Crystal & Symmetry & Case & Functional & Remark & Result \\
\hline
RuSi4P4 & P1 & As on P's site, site 1a at 0.34 0.23 0.76, in the growth that favours it most & r2SCAN with HSE06 band edges & - & formation energy with Fermi level in mid gap 0.10 eV \\
EuAsO4 & I41/amd & (100) surface, ending in O over EuAsO2 & DFT (r2SCAN) & - & outer atoms move out from slab middle (O) -0.02 Å \\
MgCu2-type BaPd$_{2}$ (1 1 0) surface & - & BaPd termination above Pd & DFT (r2SCAN) & - & work function 2.16 eV \\
SrAl$_{4}$ (1 1 2) surface & I4/mmm, #139 & Al termination above SrAl$_{2}$ & DFT (r2SCAN) & - & tensile surface stress averaged over directions 1.5 N/m \\
C15 YFe2 & Fd-3m & (100) surface, ending in half a plane of Y over 2 Fe & DFT (r2SCAN) & - & tensile surface stress averaged over directions 0.8 N/m \\
ThS$_{2}$Br$_{2}$ & C2/m, #12 & - & r2SCAN+rVV10 & - & theoretical least direct gap 2.44 eV; theoretical band gap with spin-orbit coupling 2.43 eV \\
AsS$_{2}$ & P2$_{1}$, #4 & P atom occupying a S lattice site, site 2a at 0.4 0.82 0.25 & r2SCAN+rVV10 with HSE06 band edges & further charges may be stable & zero phonon line (electron capture at charge 0) 1.37 eV; relaxation energy (electron capture at charge 0) 0.60 eV; mean phonon energy (electron capture at charge 0) 21 meV; lower bound on the Huang Rhys factor (electron capture at charge 0) 28.7; classical barrier to nonradiative capture (electron capture at charge 0) 0.25 eV; emission peak if radiative (electron capture at charge 0) 0.77 eV \\
HgBeSe$_{2}$ & Pna2$_{1}$, #33 & native Se interstitial & hybrid DFT (HSE06) & further charges may be stable & transition level above valence band (+2/0) 0.52 eV; transition level below conduction band (+2/0) 1.39 eV \\